Simulation summary

Q: What does DFT-PBEsol give for NiTaHf$_{2}$ (space group P4/mmm)?
A: The frequency of the lowest Γ-point optical mode (negative values denote imaginary frequencies) is 91.50 cm^-1.

Task: estimate the DFT-PBEsol result for the (001) facet of Rh$_{5}$Cr$_{2}$ (space group C2/c) (13.5 Å thin film).
Answer: N(E) within ~0.2 eV of E$_{F}$ 1.224 states/eV per atom, spin polarization near the Fermi level 7.81 % and highest spin magnetic moment among all atomic sites 2.260 μB

Task: estimate the DFT (r2SCAN) result for Ta8CuAuAl2 (space group P422).
Answer: N(E) within ~0.4 eV of E$_{F}$ 0.617 states/eV per atom

Task: estimate the hybrid DFT (HSE06) result for the (010) surface of LaPdAuSn2 (space group P21/m) (9.2 Å film).
Answer: N(E) within ~0.2 eV of E$_{F}$ 0.441 states/eV per atom

Task: estimate the r2SCAN+SOC result for a tin atom occupying an antimony lattice site (next to 3 Ag) in AuAgBa$_{2}$Sb$_{2}$ (space group P$\bar{6}$m2) (substituted fraction x = 1/8).
Answer: N(E) within ~0.4 eV of E$_{F}$ 0.229 states/eV per atom

Task: estimate the hybrid DFT (HSE06) result for Pt$_{2}$SnTiS$_{8}$ (space group P3m1).
Answer: calculated widest gap in the density of states around E$_{F}$ 0.727 eV and calculated electronic gap between occupied and empty levels 0.727 eV

Task: estimate the r2SCAN-L result for Zn$_{3}$Au$_{2}$Cu$_{16}$Pt$_{3}$ (space group P1) (near configuration).
Answer: N(E) within ~0.4 eV of E$_{F}$ 0.342 states/eV per atom

Q: What does DFT-PBEsol give for Ni$_{2}$CoCr (space group P4/mmm) (remark: doubtful)?
A: The N(E) within ~0.4 eV of E$_{F}$ is 1.230 states/eV per atom, the spin polarization near the Fermi level is 61.64 %, the G$_{VRH}$ is 131.4 GPa, the Hill-averaged Young's modulus is 330.9 GPa, the C11 is 337.8 GPa and the C12 is 156.8 GPa.

Q: What does DFT-PBEsol give for a manganese atom occupying an indium lattice site in rock-salt InAs (substituted fraction x = 1/16)?
A: The N(E) within ~0.4 eV of E$_{F}$ is 0.499 states/eV per atom, the spin polarization near the Fermi level is 1.34 % and the highest spin magnetic moment among all atomic sites is 2.805 μB.

Q: What does DFT (r2SCAN) give for SnMnTl$_{2}$Cl$_{6}$ (space group R$\bar{3}$) (remark: not the ground state)?
A: The cell parameter a is 7.508 Å, the lattice constant c is 17.52 Å, the ρ is 4.631 g cm⁻³, the average nearest-neighbor distance is 2.693 Å and the minimum distance between any two atoms is 2.522 Å.

Task: estimate the r2SCAN+D3(BJ) result for ZnY$_{2}$Ge (space group C2/m).
Answer: mean atomic volume 21.9 A^3/atom

Task: estimate the DFT (r2SCAN) result for a neutral yttrium-on-iridium antisite defect in RhIrY$_{2}$ (space group P4/mmm) (32-atom host supercell).
Answer: N(E) within ~0.4 eV of E$_{F}$ 0.448 states/eV per atom